First-principles data

* hexagonal La2O3 (P-3m1), N_O-Si_La, charge -1, spin 1/2, on the O site with 4 La at a mean 2.39 Å, about C1 symmetry, nucleus: La with 7 O at 2.33 to 2.85 Å, 3.76 Å from the atom with the most spin: PBEsol on HSE06 geometries (remark: this charge is never the stable one; the cell is far too small for this state; the isotropic part lacks core polarization) isotropic ¹³⁹La hyperfine coupling a 58.8 MHz, axial ¹³⁹La hyperfine coupling b (A∥ = a + 2b) 6.27 MHz